formula & symmetry & functional & result & observed \\
\hline
orthorhombic cadmium metagermanate (CdGeO$_3$) & C222, #21 & DFT-r2SCAN & theoretical density 4.84 g/cc; E$_{hull}$ (compound itself excluded from the hull) 138 meV atom⁻¹; E$_{coh}$ 4.20 eV atom⁻¹ & CdGeO3 (diopside type, C2/c): density = 5.7 g/cm³ (direct density measurement) \\
cubic ZrTiAgZn & F-43m, #216 & DFT-r2SCAN & theoretical density 7.14 g/cc; E$_{hull}$ (compound itself excluded from the hull) 113 meV atom⁻¹; E$_{coh}$ 3.76 eV atom⁻¹; DOS at E$_F$ 0.66 per eV per atom & - \\
CaFeN & P42/mmc & DFT-r2SCAN & theoretical density 3.90 g/cc; DOS at E$_F$ 0.01 per eV per atom & - \\
rhombohedral GdBrF$_2$ & R-3m, #166 & r2SCAN+rVV10 & theoretical density 6.34 g/cc; E$_{hull}$ (compound itself excluded from the hull) -16 meV atom⁻¹; E$_{coh}$ 5.59 eV atom⁻¹ & - \\
fergusonite yttrium tantalate & C2/c, #15 & DFT-r2SCAN & theoretical density 7.53 g/cc; E$_{hull}$ (compound itself excluded from the hull) -60 meV atom⁻¹ & YTaO4 (phase not stated): density = 7.5 g/cm³ (Nb-activated phosphor) \\
tetragonal Cr$_5$B$_3$ & I4/mcm, #140 & DFT-r2SCAN & theoretical density 6.73 g/cc; E$_{hull}$ (compound itself excluded from the hull) 38 meV atom⁻¹; E$_{coh}$ 4.78 eV atom⁻¹; DOS at E$_F$ 0.70 per eV per atom & - \\
monoclinic KCr$_3$V$_2$S$_8$ & C2/m, #12 & DFT-r2SCAN & theoretical density 3.54 g/cc; E$_{hull}$ (compound itself excluded from the hull) 7 meV atom⁻¹; E$_{coh}$ 4.36 eV atom⁻¹; DOS at E$_F$ 0.07 per eV per atom & - \\
monoclinic barium fluoride (BaF$_2$) & P2$_1$, #4 & DFT-PBE & theoretical density 4.83 g/cc; E$_{hull}$ (compound itself excluded from the hull) 75 meV atom⁻¹; E$_{coh}$ 5.22 eV atom⁻¹ & BaF2 (Fm-3m): cohesive energy = 366.7 kcal/mol; BaF2 (phase not stated): density = 4.89 g/cm³ (cubic) \\